Calculated properties

CuPdSb<sub>2</sub> (P-3m1, No. 164) / r2SCAN / ω<sub>p</sub>: 6.62 eV / rms band velocity at the Fermi level: 9.40 ×10⁵ m/s / product of resistivity and mean free path: 11.0 ×10⁻¹⁶ Ω m² / min. plasma freq.: 5.97 eV / ħω_p (max): 6.91 eV / product of bulk resistivity and mean free path (ρ<sub>0λ</sub>) along the optimal axis: 10.2 ×10⁻¹⁶ Ω m²